DFT results

revPBE gives ZrWC2 (space group P-6m2) a density of states within about 0.2 eV of the Fermi level of 0.666 states/eV per atom and a mean Fermi velocity of 2.970 10⁵ m/s.
RPBE gives Sc2Ag5Al (space group R-3m) (under uniaxial strain of -2% in the [11-20] direction) a density of states within about 0.2 eV of the Fermi level of 0.612 states/eV per atom.
WC predicts that beta′-CuZn has a density of states within about 0.2 eV of the Fermi level of 0.254 states/eV per atom and a mean Fermi velocity of 13.38 10⁵ m/s.
DFT-PBE gives Co4HfZrSi4 (space group C2/m) (under uniaxial strain of +1.5% in the [001] direction) a density of states within about 0.2 eV of the Fermi level of 0.557 states/eV per atom, an energy relative to the unstrained cell of 2.261 meV/atom and a uniaxial stress, positive in tension of 3.489 GPa.
DFT-PBEsol predicts that HfTiN (space group Cmmm) (+3% biaxial strain in (001), no Poisson relaxation) has a density of states within about 0.2 eV of the Fermi level of 0.474 states/eV per atom, an energy relative to the unstrained cell of 35.19 meV/atom and a mean in-plane stress, positive in tension of 13.15 GPa.
AM05 gives WMoN2 (space group Imm2) a density of states within about 0.2 eV of the Fermi level of 0.436 states/eV per atom.
DFT-r2SCAN predicts that La2MnAlO6 (space group R-3) has a density of states within about 0.2 eV of the Fermi level of 0.301 states/eV per atom, a spin polarisation near the Fermi level of 100 % and a largest spin moment on one atom of 3.713 μB.
DFT-r2SCAN gives Zn2SSe (space group R-3m) a density of states within about 0.2 eV of the Fermi level of 0.122 states/eV per atom.
LAK gives Pd3Bi2Te2 (space group R-3m) a density of states within about 0.2 eV of the Fermi level of 0.347 states/eV per atom.
DFT-PBEsol predicts that HfZrN2 (space group P4/mmm) has a density of states within about 0.2 eV of the Fermi level of 0.306 states/eV per atom, a mean Fermi velocity of 10.19 10⁵ m/s, a shear modulus (Hill average) of 165.9 GPa, a Young's modulus (Hill average) of 415.9 GPa, an elastic constant C11 of 494.4 GPa and an elastic constant C12 of 241.7 GPa.
optB88-vdW predicts that In2O (space group Pn-3m) has a density of states within about 0.2 eV of the Fermi level of 0.641 states/eV per atom.
DFT-PBEsol gives Ti2CSi (space group Pmmn) (under 12 GPa) a density of states within about 0.2 eV of the Fermi level of 0.360 states/eV per atom.
DFT-PBEsol predicts that HfNb2CN2 (space group P3m1) has a density of states within about 0.2 eV of the Fermi level of 0.410 states/eV per atom.
DFT-PBE predicts that Co2FeCd (space group P4/mmm) has a density of states within about 0.2 eV of the Fermi level of 0.896 states/eV per atom, a mean Fermi velocity of 2.581 10⁵ m/s, a spin polarisation near the Fermi level of -53.98 % and a largest spin moment on one atom of 2.691 μB.
vdW-DF-cx predicts that MnCo (space group Pm-3m) has a density of states within about 0.2 eV of the Fermi level of 0.901 states/eV per atom, a mean Fermi velocity of 3.143 10⁵ m/s, a spin polarisation near the Fermi level of 81.59 %, a shear modulus (Hill average) of 109.5 GPa, a Young's modulus (Hill average) of 280.6 GPa and an elastic constant C11 of 314.4 GPa.
TPSS gives AgSb2AlSe5 (space group P3m1) a density of states within about 0.2 eV of the Fermi level of 0.176 states/eV per atom.
AM05 gives HfTaMoSi6 (space group P2) (+2.4% biaxial strain in the (100) plane) a density of states within about 0.2 eV of the Fermi level of 0.310 states/eV per atom.
DFT-r2SCAN predicts that ZrTi3Si2Ge2 (space group Pmm2) (under 16 GPa) has a density of states within about 0.2 eV of the Fermi level of 0.480 states/eV per atom.
AM05 predicts that ThRu2 (space group Fd-3m) (-1% biaxial strain in the (001) plane) (remark: doubtful: the average over energy may be far from the value at the Fermi level itself, and can even change the other way) has a density of states within about 0.2 eV of the Fermi level of 1.215 states/eV per atom.
r²SCAN+rVV10 gives In2AsN (space group P-4m2) ((001) in-plane biaxial strain of -2%) (remark: doubtful) a density of states within about 0.2 eV of the Fermi level of 0.137 states/eV per atom.
PBE+D3(BJ) predicts that Re3SSe4Te (space group Cm) has a density of states within about 0.2 eV of the Fermi level of 0.419 states/eV per atom.
DFT-r2SCAN predicts that Hg2O (space group Pn-3m) (remark: doubtful) has a density of states within about 0.2 eV of the Fermi level of 0.227 states/eV per atom.
WC predicts that MoTaN2 (space group P-6m2) has a density of states within about 0.2 eV of the Fermi level of 0.512 states/eV per atom and a mean Fermi velocity of 3.597 10⁵ m/s.
DFT-r2SCAN predicts that TiMoN2 (space group P-6m2) has a density of states within about 0.2 eV of the Fermi level of 0.416 states/eV per atom and a mean Fermi velocity of 4.612 10⁵ m/s.